formula	space group	system	functional	result
Ag2AsS3SeZn	Cc	-	PET-OMAD-S (machine-learned potential)	highest zone-centre vibration of the computed cell 343.0 cm⁻¹; energy relative to the P1 order 1.230 meV/atom
Cu2P4SiSn	Ama2	-	PET-OMAD-S (machine-learned potential)	highest zone-centre vibration of the computed cell 467.9 cm⁻¹; energy relative to the I-4 order 8.674 meV/atom
AgBiSe4Si	C2	C2 configuration	PET-OMAD-S (machine-learned potential)	highest zone-centre vibration of the computed cell 435.7 cm⁻¹; energy relative to the I-4 order 15.66 meV/atom
Al2Co2Ga2Mn	F222	-	PET-OMat-S (machine-learned potential)	highest zone-centre vibration of the computed cell 394.9 cm⁻¹; energy relative to the P4mm order -0.092 meV/atom
BiCu2LaO2Te2	Cm	-	SevenNet-0 (machine-learned potential)	highest zone-centre vibration of the computed cell 404.7 cm⁻¹; energy relative to the P4mm order -2.638 meV/atom
HfNbCrN3	C2/c	-	PET-OMat-S (machine-learned potential)	highest zone-centre vibration of the computed cell 638.4 cm⁻¹; energy relative to the Imm2 order -21.40 meV/atom
O6PtSr2Ti	P4/mcc	-	MACE-MPA-0 (machine-learned potential)	highest zone-centre vibration of the computed cell 731.6 cm⁻¹; energy relative to the I4/m order 37.01 meV/atom
NbRu2Ta3	P-1	-	PBEsol	highest zone-centre vibration of the computed cell 234.0 cm⁻¹